Calculated properties

Co2CrGaO6 (space group R3) / DFT-PBEsol / D_calc 6.217 g/cm³ / ⟨dNN⟩ 1.905 Å / unit-cell parameter a 4.857 Å / lattice parameter c 13.16 Å / ⟨d⟩ from the Co site to its 6 NNs 1.926 Å
VCdBr4 (space group C2/m), spins up-up-down / PBEsol+U / maximum local spin moment 2.600 μB / total energy difference ΔE relative to the FM-initialised state 3.045 meV per V atom
SbO2IF8 (space group P2_1/c) / PET-MAD-S 1.6+D3(BJ) (machine-learned potential) (remark: without LO-TO splitting) / highest-frequency Γ mode without LO–TO splitting 830 cm⁻¹
Cu2GaAlO4 (space group P-3m1), biaxial ε∥ = +1.6%, (0001) plane / DFT-PBEsol (remark: doubtful: two programs disagree under PBEsol) / directional harmonic mean hole mass ⟨1/mh*⟩⁻¹ 3.723 m0
W2Co3Ag3 (space group Amm2), under +1.5% shear between [100] and [001] / DFT (r2SCAN) / DOS within ~0.2 eV of EF 0.967 states/eV per atom / energy difference ΔE with respect to the unstrained lattice 0.505 meV atom⁻¹ / stress in shear 0.771 GPa
PtCu5Al4 (space group P3m1), -2.4% biaxial strain in the (0001) plane / DFT (r2SCAN) / ε⊥ (normal to the (0001) plane) 1.785 %
Ca3Mg2Cu2As4 (space group P-3m1) / HSE03 / calculated bandgap 0.80 eV
Si5Ge6C (space group P3m1), [0001] axis strained uniaxially by +0.75% / DFT-PBEsol / mean atomic volume 20.0 Å³ per atom
CrMn2Ir (space group Fm-3m) / MS-PBEl (remark: doubtful) / mean atomic volume 13.7 Å³ per atom
MnRh2WO8 (space group Cmmm), -2.4% biaxial strain in the (100) plane / DFT (r2SCAN) / total magnetic moment per atom 0.28 μB/atom
Ta2FeCu (space group P4/mmm) / DFT (r2SCAN) / elastic constant C12 179.2 GPa / elastic constant C13 186.2 GPa / elastic constant C33 250.4 GPa / elastic constant C44 60.82 GPa / maximum local spin moment 1.693 μB / Voigt-Reuss-Hill Poisson ratio ν_VRH 0.386
ScCu3AlO6 (space group R3m) / MACE-MPA-0 (machine-learned potential) / elastic constant C44 19.65 GPa / Voigt-Reuss-Hill Poisson ratio ν_VRH 0.420 / isotropic aggregate VP 6.357 km s⁻¹ / transverse sound velocity vt of the polycrystalline aggregate 2.357 km s⁻¹ / Debye temperature from elastic wave velocities 355.1 K
Ag3PSe4 (space group P-43m) / hybrid DFT (HSE06) (remark: doubtful: it includes the strain energy of another functional's geometry) / heat of formation -0.15 eV atom⁻¹
ZrTa2Fe3 (space group P4/mmm), ferromagnetic / hybrid DFT (HSE06) (remark: doubtful) / heat of formation 0.07 eV atom⁻¹
Ba2Sr4N3H3 (space group C2/m) / hybrid DFT (HSE06) (remark: doubtful) / directional harmonic mean hole mass ⟨1/mh*⟩⁻¹ 1.660 m0
Co4PdPt (space group Cm), no spin / DFT (r2SCAN) / DOS within ~0.4 eV of EF 2.115 states/eV per atom